First-principles data

LAK on r2SCAN geometries gives a Ga atom (bonded to 5 O; to 4 O without the defect; 2.36 Å from the defect) at interstitial H (charge -1; as a hydroxyl; nearest metals Ga at 2.4 Å, Ga at 2.5 Å, Ga at 2.5 Å, Ga at 2.6 Å and Zn at 2.6 Å) in a-Ga-Zn-O (cation ratio Ga:Zn = 5:1) (remark: such values missed their lab check; a learned potential made the glass; metals trap two of the electrons; includes a lasting rearrangement of the glass) a C_Q (e²qQ/h) of ⁷¹Ga of -22.4 MHz.
LAK on r2SCAN geometries gives a Ga atom (bonded to 4 O; 3.08 Å from the defect) at interstitial H (charge -1; as H on metal; nearest metals Ga at 1.6 Å, Ga at 2.0 Å, Ga at 3.1 Å, Ga at 3.6 Å and Ga at 3.6 Å) in Ga2O3 in the amorphous state (remark: such values missed their lab check; a learned potential made the glass; usually not the lowest form at this charge) a C_Q (e²qQ/h) of ⁷¹Ga of -20.7 MHz.